Computed values

At the ωB97X-D3(BJ) level, the gas-phase protolysis InF3 + HBr → InBrF2 + HF shows a length of the new indium–bromine bond in the first reaction product of 2.40 angstrom, a Mayer bond order of the new In-Br bond in the first product of 1.11, a first product's Hirshfeld charge on indium of 0.82 e, a d(H–F) of the new bond in the second product of 0.93 angstrom and a Mayer bond order of the second product's new hydrogen–fluorine bond of 0.97.